{"compound": "Rb4Al3InBi4H4", "space_group": "P3m1", "method": "PBEsol", "harmonic mean of the directional hole effective masses [m₀]": 0.071, "mixing energy relative to RbInBiH and RbAlBiH in the P3m1 structure [meV/atom]": 1.233}